ωB97X-D3(BJ) predicts that the protonolysis reaction Ta(CH<sub>3</sub>)<sub>3</sub>Cl<sub>2</sub>(g) + CH<sub>3</sub>OH(g) → Ta(CH<sub>3</sub>O)(CH<sub>3</sub>)<sub>2</sub>Cl<sub>2</sub>(g) + CH<sub>4</sub>(g) has a newly formed Ta–O bond distance in product 1 of 1.85 Å, a Mayer's bond order for the new tantalum-oxygen bond in the first-listed product of 1.21, a q<sub>Hirshfeld</sub>(Ta) in product 1 of 0.69 e, a H-C distance (new bond, second product) of 1.10 Å and a Mayer bond order between the newly bonded H and C atoms in the second product of 1.00.